Crystal; Symmetry; Case; Functional; Remark; Result
threefold-coordinated Si with two O and one Si neighbours and an unpaired dangling bond, near the SiO2/Si(110) interface; -; 1.4 Å into the amorphous SiO2 from interface 1, total charge 0, reaction: Si-H → bare Si + H on a nearby anion; r²SCAN; "one path at one site in one model; the same calculation in HSE06 missed its lab check"; "forward energy barrier 3.41 eV; reverse barrier 0.82 eV; energy of the final state relative to the initial state 2.58 eV"
gaseous Ru(CO)4(PH3); -; name: tetracarbonyl(phosphine)ruthenium; ωB97X-D3(BJ); -; "Ru–C distance (center to ligand) 1.938 Å; Ru–P interatomic distance 2.310 Å; narrowest C–Ru–C angle 90 degrees; largest C–Ru–C bond angle 179 degrees; smallest ∠(C–Ru–P) 89 degrees; θ_max(C–Ru–P) 118 degrees"
polar orthorhombic Hf0.5Zr0.5O2 (space group 29) with a cation-site C fraction of 6.25%; -; cell relaxed to zero stress, single Hf15Zr15C2O64 SQS, all units switched together through Pbcm, oxygen penetrating the cation planes; r2SCAN+rVV10; not checked against measurements; "energy barrier for polarization reversal 208.0 meV per formula unit; ΔE(reversed − initial), same dopant site occupancy -1.3 meV per formula unit; switched charge density along c divided by two (P_s) 71.7 μC cm⁻²"
Si; Fd-3m; positive (interstitial-type) Frank partial with an Mo interstitial, Burgers vector 1/3⟨111⟩, line along ⟨110⟩, fault plane (111), core structure: 5/7 ring, with every atom fourfold, one defect per 15.4 Å of line; HSE06 on r2SCAN geometries; the same calculation in r2SCAN missed its lab check; "binding energy to the dislocation in charge state 0 (positive = attractive) 0.86 eV; binding energy to the dislocation in charge state +1 (positive = attractive) 0.85 eV"
the aqueous cleavage of the Si-H bond of Si(OSiH3)2(SiH3)-H (a cluster model of silicon's native oxide) by OH⁻; -; 3 further explicit waters, etchant at 1 mol/L, associative path; LC-ωPBE-D3(BJ)/SMD//B3LYP-D4; "this method missed its lab check; the change with temperature is unreliable"; base-10 logarithm of the per-bond Eyring rate in s⁻¹ at 80 °C and an etchant concentration of 1 mol L⁻¹ 4.8
monoclinic Hf0.5Zr0.5O2, space group P21/c, doped with aluminum (6.25% of cation sites) and containing 1.56% compensating oxygen vacancies; -; +2% biaxial strain relative to the polar phase's (001) plane, lowest-energy orientation for this phase, one Hf15Zr15Al2O63 SQS cell; LDA; not checked against measurements; ΔE relative to the polar Pca2_1 film -68.3 meV per formula unit
homogeneous gas reaction ZrF4 + SiCl2 → Zr(SiCl2F)F3 (bond insertion); -; -; ωB97M-V//ωB97X-D3(BJ); this method missed its lab check on transition metals' reaction enthalpies; "enthalpy of reaction at 298 K -50.5 kJ mol⁻¹; Gibbs free energy of reaction at 100 °C and 1 bar 5.0 kJ mol⁻¹; Gibbs free energy of reaction at 200 °C and 1 bar 20.8 kJ mol⁻¹; Gibbs free energy of reaction at 300 °C and 1 bar 36.6 kJ mol⁻¹; Gibbs free energy of reaction at 400 °C and 1 bar 52.3 kJ mol⁻¹"
Pca2_1 Hf0.5Zr0.5O2 (010) slab in vacuum (7 cation layers); -; clean slab, c as the polar axis, Hf layers alternating with Zr layers; PBEsol on r2SCAN+rVV10 geometries; not checked against measurements; "γ_surf (mean of both faces) 1.93 J m-2; excess energy over the monoclinic bulk crystal (space group P21/c) 511.3 meV per cation; energy of the uncleaved crystal above the bulk monoclinic phase (space group P21/c) 55.2 meV per cation; size of the vacuum-level shift from one face to the other 0.10 eV"
bare Ru(0001) slab; -; "reaction MoO2Cl2 → MoO2Cl* + Cl* at a full inhibitor layer of acetylacetone (enol) (bound by Hacac → C5H7O2* + ½ H2; 2.5 per nm²), 1.57 nm² of surface per supercell"; r2SCAN+rVV10; "not checked against measurements; other bonds change too"; ΔE_rxn (separated reactants → adsorbed products) -0.83 eV
F adatom on Si-terminated IrSi(011) (b < a < c setting); -; -; RPBE//rev-vdW-DF2; the same calculation in rev-vdW-DF2 missed its lab check on binding energies; "adsorption Gibbs free energy ΔG_ads(T, p) at T = 200 °C and p = 10 Pa, harmonic approximation -4.07 eV; adsorption Gibbs free energy ΔG_ads(T, p) at T = 300 °C and p = 10 Pa, harmonic approximation -3.86 eV; adsorption Gibbs free energy ΔG_ads(T, p) at T = 400 °C and p = 10 Pa, harmonic approximation -3.65 eV"
gas-phase reaction TiI4 + HCOOH → Ti(HCOO)I3 + HI; -; -; transition-state theory with Eckart tunneling on ωB97M-V//ωB97X-D3(BJ); this method missed its lab check on rates; "log₁₀ reaction probability per collision (100 °C, high-pressure limit) -8.3; log₁₀ reaction probability per collision (200 °C, high-pressure limit) -7.5; log₁₀ reaction probability per collision (300 °C, high-pressure limit) -6.9; log₁₀ reaction probability per collision (400 °C, high-pressure limit) -6.5"
Mo(110) slab with a p(2×1) array of O adatoms in threefold-coordinated hollows (½ monolayer); -; "Al atom (in C4H10AlO; bonded to O and C, and to 2 O of the surface) of reacted AlMe2(OiPr) (split into C4H10AlO (on Mo and O) and CH3 (on Mo)), adsorbed at an areal density of 0.89/nm²"; r2SCAN ΔSCF on r2SCAN+rVV10 geometries; "its lab check passed, but had no case like this; its calibration, in a metal, may not carry over; other products may be lower"; Al 2p3/2 BE (vs. E_F, one-point calibration to experiment) 74.10 eV
rutile TiO2 with 2 Ti replaced by La and 1 oxygen vacancy in a supercell of 8 formula units; -; (001) film, -2% biaxial misfit strain, most stable of the configurations tested, P1 phase, ideal rutile frame with a ≤ b; PBEsol on r2SCAN+rVV10 geometries; "not checked against measurements; the rutile cell is partly reconstructed"; "a-axis Born effective charge averaged over the O atoms -2.44 e; average Born effective charge of O along the b axis -2.51 e; average Born effective charge of O along the c axis -2.80 e"
(101)-oriented alpha-cristobalite SiO2 with 4.9 Q3 Si-OH surface sites per nm²; -; "band of the wag of SiH2 bonded to two O (mixed with the Si-O stretch of OH bonded to Si; one mode per cell) at the reacting site after the step O-SiH3* + H2O → O-SiH2(OH)* + H2 (earlier: SiH3(NiPr2) binds at O-H and loses NiPr2 as HNiPr2), computational cell 1.6 nm² in area"; rev-vdW-DF2; "not checked against measurements; the product may have lower forms"; surface-normal component of the infrared intensity per cell 16 km/mol
6-cation-layer rutile (P42/mnm) TiO2(100) slab in vacuum; -; 2×2 slab, coverage of 3 HCl per 54 Å² on each face; one-shot HSE06 on r2SCAN+rVV10 orbitals and geometries; not checked against measurements; "γ_surf (mean of both faces, relative to the crystal and free HCl at 0 K) 0.23 J m-2; total-energy change on adsorption per HCl added to the pristine slab (negative if stabilizing) -0.592 eV"
isolated neutral Co–Zr diatomic system; -; lowest-lying state found, measured from the free-atom dissociation limit; scalar-relativistic ωB97M-V; not checked against measurements; "interaction energy at a separation of 0.25 Å 10952.4 eV; interaction energy at a separation of 0.3 Å 7139.2 eV; interaction energy at a separation of 0.35 Å 4750.9 eV; interaction energy at a separation of 0.4 Å 3309.2 eV; interaction energy at a separation of 0.45 Å 2368.1 eV; interaction energy at a separation of 0.5 Å 1725.5 eV"